Crystal	System	Theory	Shortest nonbonded distance from adsorbate Ga to surface N [Å]
GaEt3 adsorbed on a free monolayer of h-BN	molecularly adsorbed at 0.74 per nm²	r²SCAN+rVV10	3.21